First-principles data

ScGa3Al2N6 (space group P3m1) | PBEsol (remark: without LO-TO splitting) | highest-frequency Γ mode without LO–TO splitting: 781 1/cm